Simulation summary

compound & system & theory & remark & lowest-energy charge state with the Fermi level at the valence-band maximum of monoclinic HfO$_2$ [e] & stable charge state at E$_F$ = E$_{CBM}$ of monoclinic HfO$_2$ [e] \\
\hline
O interstitial near the m-HfO$_2$(001)/a-SiO$_2$ interface & 0.3 Å into the monoclinic HfO2 from interface 2, bonded to 2 Si at charge +2, bonded to 2 Si at charge -2 & HSE06 & one site in one model; shallow levels aren't counted; the defect moves or rebonds away from this site; its depth differs with its charge & 2 & -2 \\